{"formula": "ZnAu3GaSe4", "sg": "#6", "xc": "r²SCAN+rVV10", "calculated bandgap energy [eV]": 0.00}
{"formula": "Sr2Ag2O3", "sg": "Pmmn", "xc": "DFT-r2SCAN", "calculated bandgap energy [eV]": 0.00}
{"formula": "K6PbMgSc4S12", "sg": "#10", "xc": "DFT-HSE06", "calculated bandgap energy [eV]": 1.22}
{"formula": "Mg2(BO3)(OH)", "sg": "#4", "xc": "DFT-HSE06", "calculated bandgap energy [eV]": 6.11}
{"formula": "Li8MnCr(PO4)2P2", "sg": "#81", "xc": "DFT-HSE06", "calculated bandgap energy [eV]": 0.21}
{"formula": "NaFeSe2", "sg": "#1", "xc": "DFT-HSE06", "calculated bandgap energy [eV]": 1.71}
{"formula": "PtGaO4", "sg": "#109", "xc": "DFT-r2SCAN", "calculated bandgap energy [eV]": 0.00}
{"formula": "FeSi3", "sg": "P2/m", "xc": "DFT-r2SCAN", "calculated bandgap energy [eV]": 0.00}
{"formula": "YNiZn4", "sg": "#194", "xc": "DFT-r2SCAN", "calculated bandgap energy [eV]": 0.00}
{"formula": "La3InO6", "sg": "Cmc21", "xc": "DFT-r2SCAN", "calculated bandgap energy [eV]": 3.26}
{"formula": "Li5InO4", "sg": "#59", "xc": "DFT-r2SCAN", "calculated bandgap energy [eV]": 3.29}
{"formula": "B5C38N5", "sg": "#8", "xc": "DFT-HSE06", "calculated bandgap energy [eV]": 0.33}